crystal & symmetry & functional & remark & result \\
\hline
CsAg2SnCl8 & P-1 & r2SCAN+rVV10 & - & hole mass m$_{h}$ at 7° off the b-axis 0.50 m_0; hole eff. mass (11° from [10−1]) 6.8 m_0 \\
Bi$_{2}$FeGd$_{6}$ & No. 189 & r2SCAN+rVV10 & - & unscreened Drude plasma frequency ħω_p 1.58 eV; smallest eigenvalue of the unscreened plasma frequency tensor 1.39 eV; lowest plasmon energy ħω_pl 13.45 eV; solar-weighted absorptance of an optically thick sample 55 %; light transmittance τ$_{v}$ of a 10 nm layer 34 %; spectral width of the hyperbolic regime 0.00 eV \\
BiRhCa & No. 62 & r²SCAN & - & mean ε2 over 800–2500 nm (interband only, no Drude term) 26 \\
CoSn2F11 & Ibam & r2SCAN+U shifted to the HSE06 gap & - & direct absorption onset at α = 1 μm⁻¹ 3.30 eV; calculated onset energy in excess of the band gap E$_{g}$ 0.09 eV; direct absorption onset at α = 10 μm⁻¹ 4.57 eV; direct absorption coefficient at 589 nm 0.00 per μm; ideal solar conversion efficiency of a 0.5 micron thick PV cell without phonon-assisted absorption 1.6 % \\
Co$_{4}$ScB & No. 191 & r²SCAN & - & formation energy -0.22 eV per atom \\
Ni$_{2}$CoSc$_{3}$ & No. 123 & r²SCAN & metallic, and in good metals electrons carry most of the heat & bulk modulus divided by modulus of rigidity 1.94; longitudinal wave speed c$_{L}$ 5.81 km s⁻¹; v$_{t}$ 3.22 km s⁻¹; mean sound velocity v$_{m}$ 3.58 km s⁻¹; Debye temperature θ$_{D}$ 427 K; lower limit of lattice thermal conductivity 1.1 W/(m K) \\
HfZn$_{2}$F$_{8}$ & No. 12 & r²SCAN & - & pressure coefficient of the band gap dE_g/dP 32.1 meV/GPa; calculated band gap volume deformation potential -2.16 eV; calculated volume deformation potential of the minimum direct band gap -1.46 eV; bulk modulus of elasticity 67.5 GPa \\
Au$_{3}$Mg$_{5}$Ba & No. 63 & r²SCAN & - & spectral width of the hyperbolic regime 0.00 eV; mean ε2 over 800–2500 nm (interband only, no Drude term) 38 \\
gallium antimonate & No. 65 & r2SCAN shifted to the HSE06 gap & - & direct absorption onset at α = 1 μm⁻¹ 3.80 eV; calculated onset energy in excess of the band gap E$_{g}$ 0.75 eV; direct absorption onset at α = 10 μm⁻¹ 5.02 eV; direct absorption coefficient at 589 nm 0.00 per μm; ideal solar conversion efficiency of a 0.5 micron thick PV cell without phonon-assisted absorption 0.3 % \\
CmSeCl & Pnma & r²SCAN & - & splitting between the top valence band and the next same-spin band 0.17 eV \\
C$_{13}$H$_{10}$ClNO & No. 4 & r2SCAN+rVV10 & - & absolute value of eQV_zz/h at the nitrogen nucleus 3.40 MHz; highest NQR transition frequency for N 2.94 MHz; principal component of the electric field gradient at the chlorine site 34.3 ×10²¹ V/m²; asymmetry parameter η of the Cl EFG tensor 0.12; absolute value of eQV_zz/h at the chlorine nucleus 67.8 MHz; highest NQR transition frequency for Cl 34.0 MHz \\
Al$_{3}$Pd$_{2}$RhHf$_{3}$ & No. 189 & r²SCAN & - & formation energy -0.80 eV per atom \\
Tl$_{4}$RbF$_{12}$ & No. 229 & r²SCAN & - & CIELAB lightness L* 4; CIELAB a* 21; CIELAB b* (+ yellow, − blue) -14; colour coordinate C* (CIELAB) 25 \\
In2AuTe4 & P3m1, No. 156 & r2SCAN+rVV10 & - & centroid of the occupied Te 5s PDOS (E$_{F}$ = 0) -11.32 eV; number of electrons in occupied 5p states per Te atom 4.3; centroid of the occupied Te 5p PDOS (E$_{F}$ = 0) -2.80 eV \\
Ni$_{2}$Lu Laves phase & - & r²SCAN & - & principal component of the electric field gradient at the lutetium site 0.00 ×10²¹ V/m²; principal component of the electric field gradient at the nickel site -3.81 ×10²¹ V/m²; asymmetry parameter η of the Ni EFG tensor 0.00; absolute value of eQV_zz/h at the nickel nucleus 14.9 MHz; highest NQR transition frequency for Ni 7.46 MHz \\
Na6O(SeO4)2 & Fm-3m & r2SCAN shifted to the HSE06 gap & - & refractive index n (λ → ∞) 1.60; high-frequency dielectric constant 2.55; n at 589 nm 1.62; Abbe number (ν$_{d}$) 31; direct absorption onset at α = 1 μm⁻¹ 3.36 eV; calculated onset energy in excess of the band gap E$_{g}$ 0.05 eV \\